With rev-vdW-DF2, we obtain for the Sc_Mo defect 2.1 Å below the Mo(110) surface (remark: this method missed its lab check on pure metals) an E_sub (Sc replacing Mo, solid Sc and Mo as references) of -0.16 eV and a segregation energy E_seg with respect to the same type of site at a depth of 4.4 Å (negative if this site is favoured) of 0.08 eV.
With binary-encounter-Bethe (BEB) theory on Hartree-Fock orbitals with an ωB97M-V threshold, we obtain for gaseous WF5 (name: tungsten pentafluoride) (remark: not checked against measurements; Hartree-Fock's electronic state may differ from DFT's) a k_ion (Maxwellian electrons, kBT = 2 eV) of 4.3e-17 m³/s, a k_ion (Maxwellian electrons, kBT = 3 eV) of 3.8e-16 m³/s, a k_ion (Maxwellian electrons, kBT = 5 eV) of 3.5e-15 m³/s and a k_ion (Maxwellian electrons, kBT = 10 eV) of 2.8e-14 m³/s.